Computed values

According to r²SCAN, an O atom (bonded to 1 In, 1 Ga and 1 Zn; 3.26 Å from the defect) at an O vacancy holding one H (charge +1; as H on metal; the missing O was bonded to 1 In, 1 Ga and 1 Zn; nearest metals Ga at 1.8 Å, Zn at 1.9 Å, In at 2.3 Å, Ga at 3.2 Å and Ga at 3.5 Å) in amorphous In-Ga-Zn oxide (In:Ga:Zn = 3:2:1) (remark: not checked against measurements; a learned potential made the glass; without the cell's charged background, about 0.2 eV higher per unit of positive charge; with the core hole its sign may differ) has an initial-state O 1s core-level shift (CLS) from the mean O binding energy in the defect-free film of 0.43 eV and a change in the atom's initial-state O 1s binding energy on introducing the defect of 0.04 eV.

According to r²SCAN, an O atom (bonded to 1 Ga and 2 Zn; 3.24 Å from the defect) at an O vacancy holding two H (charge +2; as one H on metal and a hydroxyl; the missing O was bonded to 2 Ga and 1 Zn; nearest metals Zn at 1.7 Å, Ga at 1.8 Å, Ga at 3.0 Å, Ga at 3.1 Å and Ga at 3.6 Å) in amorphous Ga-Zn oxide (Ga:Zn = 1:1) (remark: not checked against measurements; a learned potential made the glass; includes a lasting rearrangement of the glass; without the cell's charged background, about 0.2 eV higher per unit of positive charge; with the core hole its sign may differ) has an initial-state O 1s core-level shift (CLS) from the mean O binding energy in the defect-free film of 0.06 eV and a change in the atom's initial-state O 1s binding energy on introducing the defect of 0.12 eV.

At the r²SCAN level, an O atom (bonded to 2 In and 2 Zn; 2.97 Å from the defect) at interstitial H (charge -1; as H on metal; nearest metals In at 1.8 Å, In at 1.9 Å, Zn at 2.9 Å, In at 3.0 Å and In at 3.2 Å) in amorphous In-Zn oxide (In:Zn = 2:1) (remark: not checked against measurements; a learned potential made the glass; usually not the lowest form at this charge; without the cell's charged background, about 0.2 eV higher per unit of positive charge; with the core hole its sign may differ) shows an initial-state O 1s core-level shift (CLS) from the mean O binding energy in the defect-free film of 0.24 eV and a change in the atom's initial-state O 1s binding energy on introducing the defect of -0.40 eV.

At the r²SCAN level, an O atom (bonded to 1 In and 2 Ga; 3.70 Å from the defect) at an O vacancy (charge 0; the missing O was bonded to 3 In and 1 Ga; nearest metals In at 1.7 Å, Ga at 1.8 Å, In at 2.2 Å, In at 2.6 Å and Ga at 3.0 Å) in non-crystalline In-Ga oxide of metal composition In:Ga = 1:1 (remark: not checked against measurements; a learned potential made the glass; with the core hole its sign may differ) shows an initial-state O 1s core-level shift (CLS) from the mean O binding energy in the defect-free film of 0.01 eV and a change in the atom's initial-state O 1s binding energy on introducing the defect of 0.01 eV.

According to r²SCAN, an O atom (bonded to 2 Ga and 1 Zn; 2.20 Å from the defect) at interstitial H (charge -1; as a hydroxyl; nearest metals Ga at 2.5 Å, Ga at 2.5 Å, Ga at 2.6 Å, Ga at 3.0 Å and Ga at 3.1 Å) in non-crystalline Ga-Zn oxide of metal composition Ga:Zn = 2:1 (remark: not checked against measurements; a learned potential made the glass; metals trap two of the electrons; includes a lasting rearrangement of the glass; without the cell's charged background, about 0.2 eV higher per unit of positive charge; with the core hole its sign may differ) has an initial-state O 1s core-level shift (CLS) from the mean O binding energy in the defect-free film of -0.07 eV and a change in the atom's initial-state O 1s binding energy on introducing the defect of 0.22 eV.

At the r²SCAN level, an O atom (bonded to 1 In and 3 Ga; 3.67 Å from the defect) at an O vacancy (charge +2; the missing O was bonded to 2 In, 1 Ga and 1 Zn; nearest metals In at 2.1 Å, Ga at 2.2 Å, In at 2.3 Å, Zn at 2.6 Å and In at 3.2 Å) in In-Ga-Zn oxide (amorphous, 2:3:1 metal atomic ratio) (remark: not checked against measurements; a learned potential made the glass; without the cell's charged background, about 0.2 eV higher per unit of positive charge; with the core hole its sign may differ) shows an initial-state O 1s core-level shift (CLS) from the mean O binding energy in the defect-free film of 0.38 eV and a change in the atom's initial-state O 1s binding energy on introducing the defect of -0.11 eV.

According to r²SCAN, an O atom (bonded to 1 In and 3 Zn; 3.51 Å from the defect) at an O vacancy with one H 2.4 Å away (charge -1; as H on metal; the missing O was bonded to 1 In and 3 Zn; the metals nearest to the vacant site are In at 1.7 Å, Zn at 1.8 Å, Zn at 2.0 Å, Zn at 2.3 Å and In at 3.3 Å) in non-crystalline In-Zn oxide of metal composition In:Zn = 1:3 (remark: not checked against measurements; a learned potential made the glass; it may ionize in a larger cell; metals trap two of the electrons, and in HSE06 such forms are almost never as stable as charge +1; without the cell's charged background, about 0.2 eV higher per unit of positive charge; with the core hole its sign may differ) has an initial-state O 1s core-level shift (CLS) from the mean O binding energy in the defect-free film of -0.35 eV and a change in the atom's initial-state O 1s binding energy on introducing the defect of -0.17 eV.

According to r²SCAN, an O atom (bonded to 1 In and 2 Ga; to 1 In and 3 Ga without the defect; 2.06 Å from the defect) at an O vacancy holding one H (charge -1; as H on metal; the missing O was bonded to 2 Ga and 1 Zn; nearest metals Ga at 1.4 Å, Zn at 1.9 Å, Ga at 2.3 Å, Ga at 3.0 Å and Zn at 3.4 Å) in amorphous form of InGaZnO4 (remark: not checked against measurements; a learned potential made the glass; it may ionize in a larger cell; metals trap two of the electrons, and in HSE06 such forms are almost never as stable as charge +1; without the cell's charged background, about 0.2 eV higher per unit of positive charge; with the core hole its sign may differ) has an initial-state O 1s core-level shift (CLS) from the mean O binding energy in the defect-free film of -0.36 eV and a change in the atom's initial-state O 1s binding energy on introducing the defect of -0.10 eV.

According to r²SCAN, an O atom (bonded to 3 Ga; 3.19 Å from the defect) at an O vacancy holding one H (charge -1; as H on metal; the missing O was bonded to 3 Ga; nearest metals Ga at 1.5 Å, Ga at 1.7 Å, Ga at 2.0 Å, Ga at 3.1 Å and Ga at 3.3 Å) in amorphous form of Ga2O3 (remark: not checked against measurements; a learned potential made the glass; metals trap two of the electrons; without the cell's charged background, about 0.2 eV higher per unit of positive charge; with the core hole its sign may differ) has an initial-state O 1s core-level shift (CLS) from the mean O binding energy in the defect-free film of -0.22 eV and a change in the atom's initial-state O 1s binding energy on introducing the defect of -0.39 eV.

According to r²SCAN, an O atom (neighbours Ga at 1.84 Å (which has 5 O), Ga at 1.89 Å (5 O), Ga at 2.01 Å (6 O)) in In-Ga-Zn oxide (amorphous, 1:4:1 metal atomic ratio) (defect-free, quenched sample 3) (remark: not checked against measurements; a learned potential made the glass) has an initial-state O 1s core-level shift (CLS) from the mean O binding energy in the defect-free film of -0.51 eV.

At the r²SCAN level, an O atom (bonded to 2 In and 2 Zn; 2.72 Å from the defect) at an O vacancy (charge 0; the missing O was bonded to 1 In, 1 Ga and 1 Zn; nearest metals In at 1.3 Å, Ga at 1.7 Å, Zn at 3.2 Å, In at 3.4 Å and Zn at 3.5 Å) in In-Ga-Zn oxide (amorphous, 1:2:1 metal atomic ratio) (remark: not checked against measurements; a learned potential made the glass; includes a lasting rearrangement of the glass; with the core hole its sign may differ) shows an initial-state O 1s core-level shift (CLS) from the mean O binding energy in the defect-free film of 0.55 eV and a change in the atom's initial-state O 1s binding energy on introducing the defect of 0.19 eV.

According to r²SCAN, an O atom (bonded to 3 In and 1 Zn; 2.63 Å from the defect) at interstitial H (charge -1; as a hydroxyl; nearest metals In at 2.5 Å, In at 2.5 Å, In at 2.7 Å, Zn at 2.8 Å and In at 2.9 Å) in non-crystalline In-Zn oxide of metal composition In:Zn = 1:1 (remark: not checked against measurements; a learned potential made the glass; it may ionize in a larger cell; metals trap two of the electrons, and in HSE06 such forms are almost never as stable as charge +1; without the cell's charged background, about 0.2 eV higher per unit of positive charge; with the core hole its sign may differ) has an initial-state O 1s core-level shift (CLS) from the mean O binding energy in the defect-free film of 0.30 eV and a change in the atom's initial-state O 1s binding energy on introducing the defect of 0.16 eV.

According to r²SCAN, an O atom (bonded to 2 Ga and 1 Zn; 2.99 Å from the defect) at interstitial H (charge -1; as H on metal; nearest metals Zn at 1.6 Å, Zn at 1.7 Å, Ga at 2.7 Å, Zn at 3.0 Å and Ga at 3.5 Å) in non-crystalline Ga-Zn oxide of metal composition Ga:Zn = 1:2 (remark: not checked against measurements; a learned potential made the glass; usually not the lowest form at this charge; includes a lasting rearrangement of the glass; without the cell's charged background, about 0.2 eV higher per unit of positive charge; with the core hole its sign may differ) has an initial-state O 1s core-level shift (CLS) from the mean O binding energy in the defect-free film of 0.03 eV and a change in the atom's initial-state O 1s binding energy on introducing the defect of -0.08 eV.

At the r²SCAN level, an O atom (bonded to 4 Zn; to 5 Zn without the defect; 3.05 Å from the defect) at interstitial H (charge -1; as a hydroxyl; nearest metals Zn at 2.4 Å, Zn at 2.6 Å, Zn at 2.7 Å, Zn at 2.7 Å and Zn at 2.7 Å) in amorphous Ga-Zn oxide (Ga:Zn = 1:5) (remark: not checked against measurements; a learned potential made the glass; metals trap two of the electrons, and in HSE06 such forms are almost never as stable as charge +1; includes a lasting rearrangement of the glass; without the cell's charged background, about 0.2 eV higher per unit of positive charge; with the core hole its sign may differ) shows an initial-state O 1s core-level shift (CLS) from the mean O binding energy in the defect-free film of -0.62 eV and a change in the atom's initial-state O 1s binding energy on introducing the defect of -0.44 eV.

At the r²SCAN level, an O atom (bonded to 3 In and 1 Ga; 2.23 Å from the defect) at an O vacancy (charge +2; the missing O was bonded to 2 In and 2 Ga; nearest metals Ga at 2.2 Å, Ga at 2.3 Å, In at 2.3 Å, In at 2.4 Å and Ga at 3.6 Å) in non-crystalline In-Ga oxide of metal composition In:Ga = 3:1 (remark: not checked against measurements; a learned potential made the glass; without the cell's charged background, about 0.2 eV higher per unit of positive charge; with the core hole its sign may differ) shows an initial-state O 1s core-level shift (CLS) from the mean O binding energy in the defect-free film of 0.84 eV and a change in the atom's initial-state O 1s binding energy on introducing the defect of 0.56 eV.

According to r²SCAN, an O atom (neighbours Ga at 1.80 Å (which has 4 O), Ga at 1.82 Å (4 O), In at 2.20 Å (6 O); 2.54 Å from the defect) at an O vacancy (charge +2; the missing O was bonded to 1 In and 2 Ga; nearest metals Ga at 2.6 Å, In at 2.7 Å, In at 2.9 Å, Ga at 2.9 Å and Ga at 3.5 Å) in non-crystalline In-Ga oxide of metal composition In:Ga = 2:1 (remark: not checked against measurements; a learned potential made the glass; includes a lasting rearrangement of the glass; without the cell's charged background, about 0.2 eV higher per unit of positive charge; with the core hole its sign may differ) has an initial-state O 1s core-level shift (CLS) from the mean O binding energy in the defect-free film of 0.23 eV and a change in the atom's initial-state O 1s binding energy on introducing the defect of -0.50 eV.

According to r²SCAN, an O atom (bonded to 1 In and 2 Zn; 2.85 Å from the defect) at interstitial H (charge -1; as H on metal; nearest metals Zn at 1.6 Å, In at 1.8 Å, Zn at 2.3 Å, Zn at 3.3 Å and In at 3.4 Å) in non-crystalline In-Zn oxide of metal composition In:Zn = 1:2 (remark: not checked against measurements; a learned potential made the glass; usually not the lowest form at this charge; without the cell's charged background, about 0.2 eV higher per unit of positive charge; with the core hole its sign may differ) has an initial-state O 1s core-level shift (CLS) from the mean O binding energy in the defect-free film of -0.58 eV and a change in the atom's initial-state O 1s binding energy on introducing the defect of -0.21 eV.

According to r²SCAN, an O atom (neighbours Ga at 1.81 Å (which has 4 O), Zn at 1.90 Å (4 O), Zn at 1.97 Å (4 O); 2.46 Å from the defect) at an O vacancy (charge 0; the missing O was bonded to 2 Ga and 2 Zn; nearest metals Ga at 1.5 Å, Zn at 1.6 Å, Zn at 2.3 Å, Ga at 2.7 Å and Ga at 3.5 Å) in amorphous In-Ga-Zn oxide (In:Ga:Zn = 1:3:6) (remark: not checked against measurements; a learned potential made the glass; with the core hole its sign may differ) has an initial-state O 1s core-level shift (CLS) from the mean O binding energy in the defect-free film of 0.03 eV and a change in the atom's initial-state O 1s binding energy on introducing the defect of 0.41 eV.

At the r²SCAN level, an O atom (bonded to 4 In; 2.90 Å from the defect) at an O vacancy with one H 2.9 Å away (charge -1; as H on metal; the missing O was bonded to 3 In and 1 Zn; the metals nearest to the vacant site are In at 1.9 Å, In at 2.1 Å, Zn at 2.2 Å, In at 2.2 Å and In at 3.6 Å) in amorphous In-Ga-Zn oxide (In:Ga:Zn = 4:1:1) (remark: not checked against measurements; a learned potential made the glass; it may ionize in a larger cell; metals trap two of the electrons, and in HSE06 such forms are almost never as stable as charge +1; without the cell's charged background, about 0.2 eV higher per unit of positive charge; with the core hole its sign may differ) shows an initial-state O 1s core-level shift (CLS) from the mean O binding energy in the defect-free film of 0.41 eV and a change in the atom's initial-state O 1s binding energy on introducing the defect of 0.05 eV.

According to r²SCAN, an O atom (bonded to 1 In and 2 Ga; 2.60 Å from the defect) at an O vacancy (charge +2; the missing O was bonded to 3 Ga; nearest metals Ga at 2.0 Å, Ga at 2.1 Å, Ga at 2.2 Å, In at 3.2 Å and Ga at 3.7 Å) in non-crystalline In-Ga oxide of metal composition In:Ga = 1:2 (remark: not checked against measurements; a learned potential made the glass; includes a lasting rearrangement of the glass; without the cell's charged background, about 0.2 eV higher per unit of positive charge; with the core hole its sign may differ) has an initial-state O 1s core-level shift (CLS) from the mean O binding energy in the defect-free film of 0.21 eV and a change in the atom's initial-state O 1s binding energy on introducing the defect of 0.17 eV.

According to r²SCAN, interstitial H (charge +1) in In-Ga-Zn oxide (amorphous, 2:1:1 metal atomic ratio) (remark: not checked against measurements; a learned potential made the glass; without the cell's charged background, about 0.2 eV higher per unit of positive charge; with the core hole its sign may differ; some sites aren't minima in HSE06; some sites include a lasting rearrangement of the glass) has an average over 33 defect sites of the mean initial-state O 1s core-level binding-energy shift of non-hydroxyl O atoms within 4 Å of the defect, relative to the same atoms without the defect of 0.08 eV, a minimum over 33 defect sites of the mean initial-state O 1s core-level binding-energy shift of non-hydroxyl O atoms within 4 Å of the defect, relative to the same atoms without the defect of -0.16 eV and an initial-state ΔE_B(O 1s) (mean for non-hydroxyl O within 4 Å of the defect, referenced to the same atoms in the defect-free cell, highest of 33 sites) of 0.19 eV.

At the r²SCAN level, an O atom (bonded to 3 In; 2.27 Å from the defect) at interstitial H (charge -1; as a hydroxyl; nearest metals In at 2.5 Å, In at 2.7 Å, In at 2.9 Å, In at 2.9 Å and In at 3.1 Å) in amorphous In2O3 (remark: not checked against measurements; a learned potential made the glass; the structure isn't a minimum in HSE06; it may ionize in a larger cell; metals trap two of the electrons, and in HSE06 such forms are almost never as stable as charge +1; without the cell's charged background, about 0.2 eV higher per unit of positive charge; with the core hole its sign may differ) shows an initial-state O 1s core-level shift (CLS) from the mean O binding energy in the defect-free film of -0.57 eV and a change in the atom's initial-state O 1s binding energy on introducing the defect of -0.36 eV.

According to r²SCAN, an O atom (bonded to 3 Ga; 3.70 Å from the defect) at an O vacancy with one H 3.9 Å away (charge +1; as H on metal; the missing O was bonded to 3 Ga; the metals nearest to the vacant site are Ga at 1.8 Å, Ga at 2.1 Å, Ga at 2.4 Å, Ga at 2.9 Å and Ga at 3.2 Å) in non-crystalline Ga-Zn oxide of metal composition Ga:Zn = 5:1 (remark: not checked against measurements; a learned potential made the glass; without the cell's charged background, about 0.2 eV higher per unit of positive charge; with the core hole its sign may differ) has an initial-state O 1s core-level shift (CLS) from the mean O binding energy in the defect-free film of 1.19 eV and a change in the atom's initial-state O 1s binding energy on introducing the defect of 0.81 eV.

According to r²SCAN, an O atom (bonded to 4 Zn; 2.86 Å from the defect) at an O vacancy (charge 0; the missing O was bonded to 2 In and 2 Zn; nearest metals Zn at 1.7 Å, In at 1.9 Å, In at 2.3 Å, Zn at 2.3 Å and Zn at 2.9 Å) in amorphous In-Zn oxide (In:Zn = 1:5) (remark: not checked against measurements; a learned potential made the glass; it may ionize in a larger cell; with the core hole its sign may differ) has an initial-state O 1s core-level shift (CLS) from the mean O binding energy in the defect-free film of 0.16 eV and a change in the atom's initial-state O 1s binding energy on introducing the defect of 0.28 eV.

According to r²SCAN, an O atom (bonded to 1 In and 2 Zn; 3.09 Å from the defect) at interstitial H (charge -1; as H on metal; nearest metals In at 1.8 Å, Ga at 1.9 Å, Zn at 2.5 Å, Zn at 3.2 Å and In at 3.3 Å) in In-Ga-Zn oxide (amorphous, 2:1:3 metal atomic ratio) (remark: not checked against measurements; a learned potential made the glass; usually not the lowest form at this charge; includes a lasting rearrangement of the glass; without the cell's charged background, about 0.2 eV higher per unit of positive charge; with the core hole its sign may differ) has an initial-state O 1s core-level shift (CLS) from the mean O binding energy in the defect-free film of -0.67 eV and a change in the atom's initial-state O 1s binding energy on introducing the defect of -0.10 eV.

At the r²SCAN level, an O atom (bonded to 3 In; 2.83 Å from the defect) at an O vacancy (charge 0; the missing O was bonded to 2 In and 1 Ga; nearest metals In at 1.4 Å, Ga at 1.8 Å, In at 2.9 Å, In at 3.3 Å and Zn at 3.5 Å) in In-Ga-Zn oxide (amorphous, 3:1:1 metal atomic ratio) (remark: not checked against measurements; a learned potential made the glass; includes a lasting rearrangement of the glass; with the core hole its sign may differ) shows an initial-state O 1s core-level shift (CLS) from the mean O binding energy in the defect-free film of -0.21 eV and a change in the atom's initial-state O 1s binding energy on introducing the defect of -0.02 eV.

At the r²SCAN level, an O atom (bonded to 1 In and 2 Ga; 3.53 Å from the defect) at an O vacancy (charge 0; the missing O was bonded to 1 In and 2 Ga; nearest metals Ga at 1.5 Å, In at 1.8 Å, Ga at 2.3 Å, Ga at 3.2 Å and Ga at 3.4 Å) in non-crystalline In-Ga oxide of metal composition In:Ga = 1:5 (remark: not checked against measurements; a learned potential made the glass; with the core hole its sign may differ) shows an initial-state O 1s core-level shift (CLS) from the mean O binding energy in the defect-free film of 0.22 eV and a change in the atom's initial-state O 1s binding energy on introducing the defect of 0.01 eV.

According to r²SCAN, an O atom (bonded to 3 In and 1 Zn; 2.99 Å from the defect) at interstitial H (charge -1; as H on metal; nearest metals In at 1.8 Å, Zn at 1.9 Å, Ga at 2.7 Å, Zn at 2.8 Å and In at 3.6 Å) in In-Ga-Zn oxide (amorphous, 2:1:2 metal atomic ratio) (remark: not checked against measurements; a learned potential made the glass; usually not the lowest form at this charge; includes a lasting rearrangement of the glass; without the cell's charged background, about 0.2 eV higher per unit of positive charge; with the core hole its sign may differ) has an initial-state O 1s core-level shift (CLS) from the mean O binding energy in the defect-free film of -0.58 eV and a change in the atom's initial-state O 1s binding energy on introducing the defect of -0.04 eV.

At the r²SCAN level, an O atom (bonded to 3 In and 1 Ga; 2.99 Å from the defect) at an O vacancy with one H 2.0 Å away (charge -1; as H on metal; the missing O was bonded to 3 In; the metals nearest to the vacant site are In at 1.7 Å, In at 1.7 Å, In at 2.2 Å, Ga at 3.6 Å and Ga at 3.6 Å) in In-Ga-Zn oxide (amorphous, 3:1:2 metal atomic ratio) (remark: not checked against measurements; a learned potential made the glass; metals trap two of the electrons, and in HSE06 such forms are almost never as stable as charge +1; without the cell's charged background, about 0.2 eV higher per unit of positive charge; with the core hole its sign may differ) shows an initial-state O 1s core-level shift (CLS) from the mean O binding energy in the defect-free film of 0.63 eV and a change in the atom's initial-state O 1s binding energy on introducing the defect of 0.06 eV.